{"compound": "ZnO(0001) (wurtzite, hydroxylated, 5.6 bridging OH/nm²)", "system": "surface Zn atom (bonded to 3 O, and to O of the adsorbate; 1.4 Å below the adsorbate-free surface's top heavy atom; one of 2 alike) beside intact adsorbed Mo(CO)6, coverage 0.92 per nm²", "method": "r2SCAN+rVV10", "remark": "the slab has an unscreened polarization field; a bond of the surface opens", "length of the shortest zinc–oxygen bond [Å]": 1.94, "longest Zn–O bond length [Å]": 1.98, "distance from surface Zn to the bonded O atom of the adsorbate [Å]": 2.07}